With r²SCAN, we obtain for PtBa3O4 (space group I4/mmm, No. 139) a lattice constant a of 6.400 Å, a lattice constant c of 7.114 Å, a density of 7.650 g/cm³, a mean distance to the nearest neighbour of 2.309 Å, a shortest distance from Pt to its first shell of neighbours of 2.043 Å and a longest distance from Pt to its first shell of neighbours of 2.043 Å.
With r2SCAN-L, we obtain for Ga2Al2SbAs3 (space group Pmm2, No. 25) (biaxially strained by +1.5% in the (001) plane) an energy relative to the unstrained cell of 4.600 meV/atom and a mean in-plane stress, positive in tension of 1.569 GPa.
With rev-vdW-DF2, we obtain for SnIrCa (space group P4/nmm, No. 129) (external pressure of 6 GPa) a volume of 21.8 Å³ per atom.
Calculations on VIr3 (space group Pm-3m) (+3% uniaxial strain along [001]) with SevenNet-l3i5 (machine-learned potential) yield an energy relative to the unstrained cell of 11.02 meV/atom and a uniaxial stress, positive in tension of 8.467 GPa.
Measurements on unstrained CaF2 (Fm-3m) find a thermal conductivity of 9.71 W/(m K) (298 K). Measurements on unstrained CaF2 (fluorite, Fm-3m) find a thermal conductivity of 9.71 W/(m K) and a thermal conductivity of 9.5 W/(m K) (298 K, natural). Calculations on cubic calcium fluoride (uniaxially strained by -0.75% along [111]) with PBEsol yield a lowest optical phonon at the zone centre (negative if imaginary) of 252.4 cm⁻¹, a mean lattice thermal conductivity at 300 K of 9.694 W/(m K), a lattice thermal conductivity across the c axis at 300 K of 9.520 W/(m K), a lattice thermal conductivity along the c axis at 300 K of 10.04 W/(m K) and a mean lattice thermal conductivity at 300 K with a single isotope of each element of 9.742 W/(m K).
When Ca2Nb2O7 (phase not stated) is measured, the band gap is 4.3 eV (powder). Calculations on calcium pyroniobate (space group Cmc21, No. 36) with PBEsol yield a calculated band gap of 2.98 eV.
With HSE06, we obtain for NaKCsSb (space group P-3m1, No. 164) a lowest optical phonon at the zone centre (negative if imaginary) of 34.58 cm⁻¹.
With PBEsol, we obtain for WRu2Si (space group P4/mmm) a lowest optical phonon at the zone centre (negative if imaginary) of 138.3 cm⁻¹.